Computed values

We ran DFT-PBEsol on the (110) surface of TiRuFeGe [F-43m] (6.2 Å film) (remark: doubtful) and found that its work function is 4.50 eV.
When the (1 0 0) BiPd2Ca2 surface [P4/mbm] (t_film = 11.6 Å) is calculated with optB86b-vdW, the work function is 3.14 eV.
We ran SG4 on the (100) surface of SrNiGe2 [Cmmm] (10.3 Å film) (remark: doubtful: it includes the strain energy of another functional's geometry) and found that its surface energy is 1.03 J/m².
We ran SCAN+rVV10 on the (10-10) Pd2YSi surface [P6_3/mmc] (t_film = 7.3 Å) and found that its work function is 3.73 eV.
We ran DFT (r2SCAN) on neutral He in an interstitial position (He_i) in Y8CP3Se3 [R-3m] (30 atoms per supercell) and found that its largest shift of a host atom is 0.134 Å.
When a neutral Ga-site vacancy (V_Ga) (site 1 of 2) in AlGa2N3 [Cc] (36 atoms per supercell) is calculated with DFT (r2SCAN), the mean outward shift of the defect site's first shell of neighbours is 0.174 Å and the largest shift of a host atom is 0.182 Å.
We ran DFT (LDA) on the (0 1 0) Rb2P2MnS6 surface [P2_1/c] (t_film = 6.1 Å) and found that its largest spin moment on one atom is 4.675 μB.
We ran PET-OMAD-S (machine-learned potential) on PdLa4PSe2 [P2/m] and found that its formation energy is -1.54 eV per atom.
When perovskite YGaO3 [Pnma] is calculated with vdW-DF3-opt1, the computed widest gap near the Fermi level is 3.927 eV and the computed gap between filled and empty levels is 3.927 eV.
When ordered In0.25Al0.625Ga0.125Te0.5S0.5 [Cm] is calculated with HSE06+D3, the energy of mixing from InGa3Te2S2 and InAl3Te2S2 in the P3m1 structure is 3.181 meV/atom.
When Hf3ZrSe3Te5 [P3m1] is calculated with MS0, the density of states within about 0.4 eV of the Fermi level is 0.186 states/eV per atom.
When ordered In0.5Al0.25Ga0.25S0.25Se0.75 [Pm] is calculated with DFT (LDA) (remark: doubtful: it includes the strain energy of another functional's geometry), the formation energy is -0.60 eV per atom.
When ordered Ta0.5Nb0.5Pd2 [Cmmm] is calculated with r2SCAN+SOC, the density of states within about 0.4 eV of the Fermi level is 0.536 states/eV per atom.
When the (10-10) Al6RhGe2 surface [P-62m] (t_film = 17.5 Å) is calculated with DFT (LDA), the density of states within about 0.2 eV of the Fermi level is 0.270 states/eV per atom.
We ran rVV10 on a neutral S vacancy (next to 2 Nb and 1 V) in NbWV2S8 [Pmm2] (24-atom cell) and found that its density of states within about 0.4 eV of the Fermi level is 0.509 states/eV per atom, its net spin moment of the cell is 0.000 μB and its largest spin moment on one atom is 0.000 μB.
We ran hybrid DFT (HSE06) on a neutral Ca-site vacancy (V_Ca) in CaGa2O4 (calcium gallate) [Fd-3m] (28 atoms per supercell) and found that its computed widest gap near the Fermi level is 1.940 eV, its computed gap between filled and empty levels is 1.610 eV, its net spin moment of the cell is 2 μB and its largest spin moment on one atom is 0.492 μB.
When Fe-site Al (Al_Fe) in NiFe2W [P4/mmm] (sublattice concentration 1/16) is calculated with DFT (r2SCAN), the substitution energy is -0.10 eV.
When ordered Hf0.5Zr0.5As0.5P0.5 [P-3m1] is calculated with DFT (r2SCAN), the density of states within about 0.2 eV of the Fermi level is 0.256 states/eV per atom.
We ran hybrid DFT (HSE06) on Se substituting for Ni in Ni2SiO4 [Fd-3m] (1 in 8) and found that its computed widest gap near the Fermi level is 2.849 eV, its computed gap between filled and empty levels is 2.849 eV, its net spin moment of the cell is 14 μB and its largest spin moment on one atom is 1.758 μB.
When the (0 0 1) Zn2V3N surface [P4_132] (t_film = 4.9 Å) is calculated with DFT-PBEsol, the work function is 4.15 eV.
We ran DFT-PBEsol on the (1 0 0) Al2CuNi3 surface [Cmmm] (t_film = 6.9 Å) and found that its work function is 4.58 eV.
When the (11-20) surface of BaRh2Sb [R-3m] (9.0 Å film) is calculated with PET-OMat-S (machine-learned potential), the surface energy is 0.89 J/m².
We ran hybrid DFT (HSE06) on the (0 0 1) RhNb surface [P2_1/m] (t_film = 9.7 Å) (remark: doubtful: it includes the strain energy of another functional's geometry) and found that its surface energy is 2.33 J/m².
We ran DFT (r2SCAN) on a neutral Mo-site vacancy (V_Mo) in Al4Ir5Mo [P4/mmm] (40-atom supercell, referenced to the pure elements) and found that its formation energy is 3.06 eV.